DFT results

scalar-relativistic PBE0 gives the isolated neutral Ne–Ti diatomic system (lowest state found, E(AB) − E(A) − E(B)) (remark: not checked against measurements) an interaction energy (0.125 Å apart) of 10900.7 eV, an interaction energy (0.15 Å apart) of 7945.4 eV, an interaction energy (0.2 Å apart) of 4569.8 eV, an interaction energy (0.25 Å apart) of 2848.2 eV, an interaction energy (0.3 Å apart) of 1904.3 eV and an interaction energy (0.35 Å apart) of 1348.5 eV.

scalar-relativistic CCSD(T) gives the isolated neutral Sc–Bi diatomic system (lowest state found, E(AB) − E(A) − E(B)) (remark: not checked against measurements; lacks spin-orbit coupling, which matters here) an interaction energy (1.8 Å apart) of 8.687 eV, an interaction energy (2 Å apart) of 2.712 eV, an interaction energy (2.2 Å apart) of -0.106 eV and an interaction energy (2.4 Å apart) of -1.202 eV.